DFT results

| compound | system | functional | ⟨d(Si–O)⟩ over 6 O neighbors of the defect Si [Å] |
|---|---|---|---|
| corundum (Al2O3) | Ga_Al-Si_Al complex, C3 geometry, q = -1 | RPBE at r2SCAN's lattice | 1.818 |